{"compound": "β-Si3N4", "system": "Ge(Si)–Mg(Si) complex, charge -1, spin 1/2, about Cs symmetry", "method": "DD-PBE0 on HSE06 geometries", "net spin on all the Ge atoms [electrons]": 0.00, "net spin on all the Mg atoms [electrons]": 0.00, "net spin on all the N atoms [electrons]": 1.00, "net spin on all the Si atoms [electrons]": 0.00}
{"compound": "quartz (SiO2)", "space_group": "#154", "system": "Ge(Si)–S(O) complex, charge +1, spin 1/2, about C1 symmetry", "method": "HSE06 hybrid DFT", "net spin on all the Ge atoms [electrons]": 0.00, "net spin on all the O atoms [electrons]": 0.17, "net spin on all the S atoms [electrons]": 0.83, "net spin on all the Si atoms [electrons]": 0.00}